DFT results

According to r2SCAN meta-GGA, Ba7Bi(BO3)6 (R-3) has a rms displacement at 298 K (Ba, c) of 0.095 Å, a rms displacement at 298 K (Ba, perpendicular to c) of 0.110 Å, a rms displacement at 298 K (Bi, c) of 0.089 Å, a rms displacement at 298 K (Bi, perpendicular to c) of 0.083 Å, a rms displacement at 298 K (B, c) of 0.089 Å and a rms displacement at 298 K (B, perpendicular to c) of 0.098 Å.

According to r2SCAN meta-GGA, MoPd4 (I4/m) has an electron phonon coupling lambda of 0.37, a three lowest branches share of lambda of 25 %, a superconducting temperature of 0.17 K, a superconducting temperature anisotropic of 0.19 K, a superconducting temperature by McMillan's formula of 0.19 K and a superconducting temperature by Allen and Dynes formula of 0.19 K.

According to r²SCAN+U, BaCoP2O7 (P-1, No. 2) has a percent change of axes for 1 percent of volume (a) of 0.11, a percent change of axes for 1 percent of volume (b) of 0.69 and a percent change of axes for 1 percent of volume (c) of 0.24.

According to r²SCAN+rVV10, CaBiS2F (P4/nmm, No. 129) (remark: without LO-TO splitting) has a highest zone-center phonon of 397 cm-1.

According to r²SCAN+U, Bi2NiO6 (Pnnm) (at 300 K) has a frequency below which heat is carried (50%) of 60 cm-1 and a frequency below which heat is carried (90%) of 112 cm-1.

At the HSE06 + SOC level, p-type conduction in LiMg2Ga (Fm-3m, No. 225) shows a highest power factor over relaxation time (300 K) of 0.15 ×10¹⁰ W/(m K² s), a highest power factor over relaxation time (600 K) of 0.61 ×10¹⁰ W/(m K² s) and a highest power factor over relaxation time (900 K) of 1.6 ×10¹⁰ W/(m K² s).

At the r²SCAN+U+rVV10 level, K3NaFeCl6 (C2/c, No. 15) (remark: has imaginary modes) shows a most imaginary phonon frequency of -48 cm-1, a highest phonon frequency of 263 cm-1 and a highest longitudinal phonon frequency at gamma of 263 cm-1.

According to HSE06 + SOC, AgGa5Se4S4 (P-42m, No. 111) has a undoped conductivity over relaxation time (900 K) of 0.00083 ×10¹⁸ per Ω m s.

According to r2SCAN meta-GGA, Ba2Sr3CaMg2Si4O16 (P3m1, No. 156) (remark: signs depend on the cell's orientation) has a second-harmonic coefficient (d22) of -0.07 pm/V, a second-harmonic coefficient (d31) of -0.05 pm/V and a second-harmonic coefficient (d33) of -0.04 pm/V.

According to r²SCAN + SOC, holes in Tl2GeS3 (P-1) has a Seebeck coefficient at 900 K (doping 1e+18 per cm³) of 716 μV/K, a Seebeck coefficient at 900 K (doping 1e+19 per cm³) of 518 μV/K, a Seebeck coefficient at 900 K (doping 1e+20 per cm³) of 322 μV/K and a Seebeck coefficient at 900 K (doping 1e+21 per cm³) of 138 μV/K.

According to r²SCAN+rVV10, BiCuP2Se6 (R-3, No. 148) (T = 300 K) has a lattice thermal conductivity of 0.98 W/(m K), an isotopically pure lattice thermal conductivity of 0.99 W/(m K), a lattice thermal conductivity in 100 nm grains of 0.75 W/(m K), a lattice thermal diffusivity of 0.65 mm²/s, an isochoric heat capacity of 1.52 MJ/(m³ K) and a heat capacity weighted anharmonic linewidth percent of frequency of 2.5.

According to r²SCAN+U+rVV10, bismuth manganese oxynitrate (P312, No. 149) (remark: without LO-TO splitting) has a highest zone-center phonon of 1376 cm-1.